According to DFT-HSE06, interstitial B in zinc-blende AlAs in F-43m (remark: the guest may have taken a host atom's site) has a distance from the B atom to its nearest neighbour, As (charge +3) of 2.15 Å.